| Compound | Symmetry | Case | Functional | Remark | Result |
|---|---|---|---|---|---|
| BaCaNb2O6 | Amm2 | - | GGA-PBE | doubtful | N(E) within ~0.4 eV of EF 0.257 states/eV per atom |
| SnPbGe2P2As2 | Cm | 2/2 SL | revPBE+D3(BJ) | - | atomic volume 20.9 A^3/atom |